WTe2, sheet, +1% biaxial strain in its plane
functional: DFT-PBEsol
calculated band gap E_g: 1.11 eV

SnZrO3 (tin zirconium oxide) in #221
functional: HSE06@PBE
calculated band gap E_g: 2.74 eV

AlBNP in P-6m2, at 1 GPa
functional: HSE06@PBE
calculated band gap E_g: 1.18 eV

In3Cu5O4 in C2, +1% biaxial strain in the (001) plane
functional: DFT (r2SCAN)
calculated band gap E_g: 0.00 eV

CuAu-I GaAlAs2
functional: revPBE
calculated band gap E_g: 0.90 eV

W4S5Se3 in #156, -1.5% (0001) biaxial strain
functional: r²SCAN+rVV10
calculated band gap E_g: 0.88 eV

ZnHgI4 in P-4m2, +2.4% biaxial strain in the (001) plane, other dimensions held
functional: SCAN
calculated band gap E_g: 1.77 eV

Hf4WSi5 in R-3m, at 12 GPa
functional: PW91
calculated band gap E_g: 0.00 eV

MgZnSe2 in R-3m
functional: DFT (LDA)
calculated band gap E_g: 0.16 eV

cubic BaTiO3, +1% [111] uniaxial strain
functional: GW (G0W0 from PBE)
calculated band gap E_g: 2.87 eV
lab value: unstrained BaTiO3 (Pm-3m): band gap = 3.41 eV (thermal gap from high-temperature equilibrium conductivity (above 600 C), conductivity minimum vs PO2)

BAlN2 in #156
functional: DFT-PBE
calculated band gap E_g: 3.99 eV

NaSr2OsS6 in Fm-3m, at 1.5 GPa
functional: DFT-PBE
calculated band gap E_g: 0.00 eV